{"formula": "Al2PtIr", "sg": "Fm-3m", "xc": "DFT-PBEsol", "remark": "doubtful: the cell is unstable against strain in DFT", "elastic modulus C11 [GPa]": 143.8, "elastic modulus C12 [GPa]": 258.8, "elastic modulus C44 [GPa]": 109.0}
{"formula": "Ti2AlAg", "sg": "P4/mmm", "xc": "hybrid DFT (HSE06)", "elastic modulus C11 [GPa]": 145.1, "elastic modulus C12 [GPa]": 111.7, "elastic modulus C13 [GPa]": 92.88, "elastic modulus C33 [GPa]": 202.8, "elastic modulus C44 [GPa]": 82.55}
{"formula": "WSe4", "sg": "P4/mcc", "xc": "DFT-PBEsol", "remark": "doubtful: the cell is unstable against strain in DFT", "elastic modulus C11 [GPa]": 39.95, "elastic modulus C12 [GPa]": 81.26, "elastic modulus C13 [GPa]": 13.27, "elastic modulus C33 [GPa]": 153.4, "elastic modulus C44 [GPa]": 4.52}
{"formula": "VAuO3", "sg": "R-3", "xc": "MACE-MPA-0 (machine-learned potential)", "remark": "doubtful: the cell is unstable against strain in DFT", "elastic modulus C11 [GPa]": 145.1, "elastic modulus C12 [GPa]": 119.0, "elastic modulus C13 [GPa]": 62.13, "elastic modulus C33 [GPa]": 122.8, "elastic modulus C44 [GPa]": -57.18}
{"formula": "Cu5ZrSb", "sg": "P4/mmm", "xc": "PET-MAD-S 1.6 (machine-learned potential)", "remark": "doubtful: it relaxed to a cell whose proportions differ from the given one's by over 8%", "elastic modulus C11 [GPa]": 96.15, "elastic modulus C12 [GPa]": 116.1, "elastic modulus C13 [GPa]": 91.98, "elastic modulus C33 [GPa]": 140.0, "elastic modulus C44 [GPa]": 12.14}
{"formula": "cesium nitrate (CsNO3)", "sg": "R32", "xc": "SevenNet-0 (machine-learned potential)", "elastic modulus C11 [GPa]": 27.41, "elastic modulus C12 [GPa]": 14.86, "elastic modulus C13 [GPa]": 13.32, "elastic modulus C33 [GPa]": 12.39, "elastic modulus C44 [GPa]": 3.88}
{"formula": "Zn2BeCaS4", "sg": "P3m1", "xc": "PET-OMat-S (machine-learned potential)", "elastic modulus C11 [GPa]": 87.06, "elastic modulus C12 [GPa]": 42.02, "elastic modulus C13 [GPa]": 36.29, "elastic modulus C33 [GPa]": 137.2, "elastic modulus C44 [GPa]": -36.26}
{"formula": "Li2AuInCl6", "sg": "R3", "xc": "MACE-MPA-0 (machine-learned potential)", "elastic modulus C11 [GPa]": 38.86, "elastic modulus C12 [GPa]": 21.21, "elastic modulus C13 [GPa]": 4.18, "elastic modulus C33 [GPa]": 11.51, "elastic modulus C44 [GPa]": 0.30}
{"formula": "titanium orthosilicate (TiSiO4)", "sg": "I-4", "xc": "MACE-MPA-0 (machine-learned potential)", "elastic modulus C11 [GPa]": 46.64, "elastic modulus C12 [GPa]": -20.13, "elastic modulus C13 [GPa]": 9.13, "elastic modulus C33 [GPa]": 48.22, "elastic modulus C44 [GPa]": -0.06}
{"formula": "SiPtO4", "sg": "I41md", "xc": "SevenNet-l3i5 (machine-learned potential)", "remark": "doubtful: the cell is unstable against strain in DFT", "elastic modulus C11 [GPa]": 430.7, "elastic modulus C12 [GPa]": 37.67, "elastic modulus C13 [GPa]": 163.2, "elastic modulus C33 [GPa]": 586.5, "elastic modulus C44 [GPa]": 126.3}
{"formula": "SrAg2Te2", "sg": "P-3m1", "xc": "DFT-PBEsol", "remark": "doubtful: the cell is unstable against strain in DFT", "elastic modulus C11 [GPa]": 71.02, "elastic modulus C12 [GPa]": 38.81, "elastic modulus C13 [GPa]": 34.10, "elastic modulus C33 [GPa]": 68.84, "elastic modulus C44 [GPa]": -18.94}
{"formula": "GaInNSb", "sg": "R3m", "xc": "DFT (r2SCAN)", "elastic modulus C11 [GPa]": 62.28, "elastic modulus C12 [GPa]": 37.09, "elastic modulus C13 [GPa]": 31.44, "elastic modulus C33 [GPa]": 55.75, "elastic modulus C44 [GPa]": -2.24}
{"formula": "WIn3Te2", "sg": "I4/mmm", "xc": "DFT (r2SCAN)", "remark": "doubtful: the cell is unstable against strain in DFT", "elastic modulus C11 [GPa]": 68.10, "elastic modulus C12 [GPa]": 92.00, "elastic modulus C13 [GPa]": 9.88, "elastic modulus C33 [GPa]": 24.36, "elastic modulus C44 [GPa]": 9.64}
{"formula": "scheelite lutetium niobate", "sg": "I41/a", "xc": "PET-OMAD-S (machine-learned potential)", "remark": "doubtful: the cell is unstable against strain in DFT", "elastic modulus C11 [GPa]": 222.7, "elastic modulus C12 [GPa]": 125.9, "elastic modulus C13 [GPa]": 45.69, "elastic modulus C33 [GPa]": 124.7, "elastic modulus C44 [GPa]": -5.89}
{"formula": "KNaRbIrH6", "sg": "F-43m", "xc": "hybrid DFT (HSE06)", "remark": "doubtful: the cell is unstable against strain in DFT", "elastic modulus C11 [GPa]": 69.26, "elastic modulus C12 [GPa]": 8.24, "elastic modulus C44 [GPa]": -82.05}
{"formula": "W2ScNaO8", "sg": "I-4", "xc": "PET-OMAD-S (machine-learned potential)", "remark": "doubtful: the cell is unstable against strain in DFT", "elastic modulus C11 [GPa]": 161.3, "elastic modulus C12 [GPa]": 82.13, "elastic modulus C13 [GPa]": 58.18, "elastic modulus C33 [GPa]": 136.5, "elastic modulus C44 [GPa]": 19.68}
{"formula": "ScSbO4", "sg": "I41/a", "xc": "MACE-MPA-0 (machine-learned potential)", "remark": "doubtful: the cell is unstable against strain in DFT", "elastic modulus C11 [GPa]": 243.1, "elastic modulus C12 [GPa]": 199.5, "elastic modulus C13 [GPa]": 71.11, "elastic modulus C33 [GPa]": 215.0, "elastic modulus C44 [GPa]": -7.51}
{"formula": "AgZrNb", "sg": "I4mm", "xc": "PET-OMat-S (machine-learned potential)", "elastic modulus C11 [GPa]": 148.0, "elastic modulus C12 [GPa]": 86.26, "elastic modulus C13 [GPa]": 79.46, "elastic modulus C33 [GPa]": 171.6, "elastic modulus C44 [GPa]": 29.75}
{"formula": "GeSb3", "sg": "R-3m", "xc": "hybrid DFT (HSE06)", "elastic modulus C11 [GPa]": 89.52, "elastic modulus C12 [GPa]": 38.67, "elastic modulus C13 [GPa]": 18.99, "elastic modulus C33 [GPa]": 27.39, "elastic modulus C44 [GPa]": -4.45, "frequency of the highest optical mode at Γ in the computed cell [cm^-1]": 173.1}
{"formula": "Al2NiPtCu2", "sg": "P4mm", "xc": "hybrid DFT (HSE06)", "remark": "doubtful: the cell is unstable against strain in DFT", "elastic modulus C11 [GPa]": 105.4, "elastic modulus C12 [GPa]": 188.0, "elastic modulus C13 [GPa]": 134.1, "elastic modulus C33 [GPa]": 235.1, "elastic modulus C44 [GPa]": 100.8}
{"formula": "Zn2SnCdTe4", "sg": "I-4", "xc": "DFT-PBEsol", "remark": "doubtful: the cell is unstable against strain in DFT", "elastic modulus C11 [GPa]": 51.67, "elastic modulus C12 [GPa]": 37.35, "elastic modulus C13 [GPa]": 35.26, "elastic modulus C33 [GPa]": 44.21, "elastic modulus C44 [GPa]": -9.07}
{"formula": "FeRh4Ge3", "sg": "P4/mmm", "xc": "DFT (r2SCAN)", "remark": "doubtful: the cell is unstable against strain in DFT", "elastic modulus C11 [GPa]": 226.2, "elastic modulus C12 [GPa]": 228.7, "elastic modulus C13 [GPa]": 143.1, "elastic modulus C33 [GPa]": 322.6, "elastic modulus C44 [GPa]": 23.78}
{"formula": "AlPt2MgSc", "sg": "I-4m2", "xc": "SevenNet-0 (machine-learned potential)", "elastic modulus C11 [GPa]": 120.6, "elastic modulus C12 [GPa]": 136.8, "elastic modulus C13 [GPa]": 114.6, "elastic modulus C33 [GPa]": 284.6, "elastic modulus C44 [GPa]": -4.49}
{"formula": "CuTaTi2", "sg": "P4/mmm", "xc": "PET-OMat-S (machine-learned potential)", "remark": "doubtful: the cell is unstable against strain in DFT", "elastic modulus C11 [GPa]": 128.0, "elastic modulus C12 [GPa]": 154.5, "elastic modulus C13 [GPa]": 117.0, "elastic modulus C33 [GPa]": 130.5, "elastic modulus C44 [GPa]": 69.32}